compound  symmetry  case  theory  remark  result  expt.
trigonal HgCdSSe  P3m1, no. 156  -  MACE-MPA-0 (machine-learned potential)  -  G_VRH 13.75 GPa; E_VRH 37.30 GPa; elastic stiffness c11 60.85 GPa; elastic stiffness c12 35.40 GPa; elastic stiffness c13 29.96 GPa; elastic stiffness c33 79.28 GPa  -
tetragonal Ni6ZrCaB  P4mm, no. 99  -  PET-OMat-S (machine-learned potential)  -  G_VRH 41.91 GPa; E_VRH 114.8 GPa; elastic stiffness c11 204.8 GPa; elastic stiffness c12 98.17 GPa; elastic stiffness c13 137.5 GPa; elastic stiffness c33 170.0 GPa  -
cubic YSrNa3Se4  P-43m, no. 215  -  PET-OMat-S (machine-learned potential)  -  G_VRH 8.85 GPa; E_VRH 24.19 GPa; elastic stiffness c11 43.05 GPa; elastic stiffness c12 24.02 GPa; elastic stiffness c44 8.43 GPa; polycrystalline Poisson's ratio ν (Hill average) 0.367  -
hcp metallic silver  P63/mmc, no. 194  -  EAM (force field)  -  G_VRH 30.09 GPa; E_VRH 82.39 GPa; elastic stiffness c11 152.6 GPa; elastic stiffness c12 92.89 GPa; elastic stiffness c13 68.86 GPa; elastic stiffness c33 178.0 GPa  Ag (Fm-3m): shear modulus = 29 GPa (polycrystal, cast block, average over directions, torsion); Ag (fcc, Fm-3m): Young's modulus = 83 GPa
cubic scandium(III) nitride (ScN)  F-43m, no. 216  lattice fixed to that of InN  DFT-PBE  -  G_VRH 47.38 GPa; E_VRH 121.3 GPa; elastic stiffness c11 132.6 GPa; elastic stiffness c12 72.00 GPa; elastic stiffness c44 63.94 GPa  -
rhombohedral Co8WTaTi2  R3m, no. 160  -  SevenNet-0 (machine-learned potential)  -  G_VRH 61.06 GPa; E_VRH 167.2 GPa; elastic stiffness c11 300.9 GPa; elastic stiffness c12 169.7 GPa; elastic stiffness c13 163.5 GPa; elastic stiffness c33 315.9 GPa  -
tetragonal Ba3GeSe4  P4/mmm, no. 123  -  PET-OMAD-S (machine-learned potential)  -  G_VRH 21.21 GPa; E_VRH 54.37 GPa; elastic stiffness c11 68.91 GPa; elastic stiffness c12 42.93 GPa; elastic stiffness c13 13.64 GPa; elastic stiffness c33 95.90 GPa  -
rhombohedral BiLa2FeO6  R-3, no. 148  -  MACE-MPA-0 (machine-learned potential)  -  G_VRH 33.83 GPa; E_VRH 90.57 GPa; elastic stiffness c11 190.5 GPa; elastic stiffness c12 92.89 GPa; elastic stiffness c13 46.15 GPa; elastic stiffness c33 125.5 GPa  -
cubic Co4NbTi  F-43m, no. 216  -  SevenNet-l3i5 (machine-learned potential)  -  G_VRH 67.87 GPa; E_VRH 182.6 GPa; elastic stiffness c11 263.1 GPa; elastic stiffness c12 163.7 GPa; elastic stiffness c44 83.60 GPa  -
PtS2  P-3m1  -  optB88-vdW  doubtful: it relaxed to a cell whose proportions differ from the given one's by over 8%  G_VRH 34.78 GPa; E_VRH 84.93 GPa; elastic stiffness c11 194.9 GPa; elastic stiffness c12 58.37 GPa; elastic stiffness c13 27.28 GPa  -
Al3P2Sb  P3m1  -  DFT-PBEsol  -  G_VRH 36.08 GPa; E_VRH 92.49 GPa; elastic stiffness c11 122.1 GPa; elastic stiffness c12 45.62 GPa; elastic stiffness c13 39.66 GPa  -
cubic Hf2PbSrO6  Fm-3m, no. 225  -  DFT-PBEsol  -  G_VRH 97.89 GPa; E_VRH 248.3 GPa; elastic stiffness c11 364.7 GPa; elastic stiffness c12 85.49 GPa; elastic stiffness c44 76.94 GPa  -